## ZnTe(100)/La4O4Se3(100)
r2SCAN+rVV10 with HSE06 band edges results
valence band offset of ZnTe with respect to La4O4Se3: 1.17 eV
conduction band offset of ZnTe with respect to La4O4Se3: 0.97 eV

## TaON(100)/CaZn2As2(0001)
r2SCAN+rVV10 with HSE06 band edges results
valence band offset of TaON with respect to CaZn2As2: -2.93 eV
conduction band offset of TaON with respect to CaZn2As2: -1.07 eV

## R-3m NaRhO2(0001) on P4/ncc Sr3SiO5(110)
r2SCAN+rVV10 with HSE06 band edges results
valence band offset of NaRhO2 with respect to Sr3SiO5: 0.90 eV
conduction band offset of NaRhO2 with respect to Sr3SiO5: -1.47 eV

## P-4m2 CdZnTe2(100) [zincblende (110)] on F-43m TmNiSb(110)
r2SCAN+rVV10 with HSE06 band edges results
remark: 4f levels left out
valence band offset of CdZnTe2 with respect to TmNiSb: -1.26 eV
conduction band offset of CdZnTe2 with respect to TmNiSb: -0.12 eV

## InGaO3(11-20)/InGaAs2(100) [zincblende (110)]
r2SCAN+rVV10 with HSE06 band edges results
valence band offset of InGaO3 with respect to InGaAs2: -2.62 eV
conduction band offset of InGaO3 with respect to InGaAs2: 0.12 eV

## P21/c ZnAs2(100) on P4/nmm LaSF(101)
r2SCAN+rVV10 with HSE06 band edges results
valence band offset of ZnAs2 with respect to LaSF: 2.19 eV
conduction band offset of ZnAs2 with respect to LaSF: 0.71 eV

## Cs2SnCl6(100)/GeAsSe(001)
r2SCAN+rVV10 with HSE06 band edges results
valence band offset of Cs2SnCl6 with respect to GeAsSe: -0.94 eV
conduction band offset of Cs2SnCl6 with respect to GeAsSe: 0.70 eV

## Bi2Se3(0001)/HfSe2(0001)
r2SCAN+rVV10 with HSE06 band edges results
valence band offset of Bi2Se3 with respect to HfSe2: -0.06 eV

## P63mc CdS(10-10) on I4/m Ga2Te5(100)
r2SCAN+rVV10 with HSE06 band edges results
valence band offset of CdS with respect to Ga2Te5: -0.41 eV
conduction band offset of CdS with respect to Ga2Te5: 0.28 eV

## orthorhombic BaTiO3(100)/CaSe(100)
r2SCAN+rVV10 with HSE06 band edges results
valence band offset of BaTiO3 with respect to CaSe: -2.45 eV
conduction band offset of BaTiO3 with respect to CaSe: -1.78 eV

## Pbcm TlF(001) on Pnnm OsP2(001)
r2SCAN+rVV10 with HSE06 band edges results
valence band offset of TlF with respect to OsP2: -1.73 eV
conduction band offset of TlF with respect to OsP2: 0.39 eV

## hexagonal MoTe2(0001)/SrV2O6(100)
r2SCAN+rVV10 with HSE06 band edges results
valence band offset of MoTe2 with respect to SrV2O6: 3.24 eV
conduction band offset of MoTe2 with respect to SrV2O6: 0.24 eV